Computed values

Formula & Case & Method & Quadrupole coupling constant of ⁶⁷Zn [MHz] & ∫(ρ↑ − ρ↓) dV over the atom's Voronoi cell [electrons] \\
\hline
B4 zinc(II) oxide & Re replacing Zn ($\mathrm{Re_{Zn}}$), charge +2, spin 3/2, about Cs symmetry, nucleus: Zn with 4 O at 1.96 to 2.07 Å, 3.47 Å from the atom with the most spin, mean of 2 alike & DD-PBE0 on HSE06 geometries & 11.7 & 0.007 \\